compound; theory; remark; adatom-surface atom exchange rate per path at 25 °C [s⁻¹]; adatom-surface atom exchange rate per path at 100 °C [s⁻¹]; adatom-surface atom exchange rate per path at 250 °C [s⁻¹]; adatom-surface atom exchange rate per path at 400 °C [s⁻¹]
Fe/Zn(0001) (single adatom); transition-state theory on RPBE with r2SCAN+rVV10's prefactor; "the same calculation in r2SCAN+rVV10 missed its lab check on barriers; the prefactor is assumed, and may be tenfold off"; 8100; 420000; 3.8e+07; 4.6e+08
isolated nickel adatom on the (111) surface of gold subjected to 1.5% tensile biaxial strain; transition-state theory on r2SCAN+rVV10; "not checked against measurements; the prefactor is assumed, and may be tenfold off"; 1000; 87000; 1.3e+07; 2.2e+08
lone Co adatom on the Pt-alloyed Cu(100) surface, with Pt in 25% of top-layer sites; transition-state theory on RPBE with r2SCAN+rVV10's prefactor; "not checked against measurements; the added element's arrangement is assumed; the prefactor is assumed, and may be tenfold off"; 0.40; 160; 150000; 6.7e+06
a single Mo adatom on Al(111) with Ga in a quarter of its top layer; transition-state theory on r2SCAN+rVV10; "not checked against measurements; the adatom is metastable, as it's lower once it enters or rearranges the surface; functionals disagree on its spin; the added element's arrangement is assumed; the prefactor is assumed, and may be tenfold off; only a scale, as the barrier is under 3 kT"; 2.8e+11; 4.8e+11; 9e+11; 1.3e+12
a single Ta adatom on Mg(0001); transition-state theory on PBEsol with r2SCAN+rVV10's prefactor; "the same calculation in r2SCAN+rVV10 missed its lab check on barriers; the prefactor is assumed, and may be tenfold off; only a scale, as the barrier is under 3 kT"; 1.1e+11; 1.8e+11; 3.2e+11; 4.3e+11